DFT results

Task: estimate the DFT (PBEsol) result for a free-standing 0.79 nm thick (0001) film of Co [P63/mmc] (4 atomic layers, with 9.6 N atoms/nm² adsorbed in an ordered layer on the top face, 300 K, current along [11-20]) (remark: not checked against measurements; a lower magnetic state may have been missed).
Answer: ballistic conductance per width 10.8 G₀/nm, ballistic conductance per cross-sectional area 1.05 ×10¹⁵ S/m², ratio to the bulk's ballistic conductance per area 0.942, ratio to the bulk's conductivity (at the same constant relaxation time) 0.612, share of the ballistic conductance in the majority spin channel 40 % and ratio to the clean film's ballistic conductance (along the same crystal direction) 0.849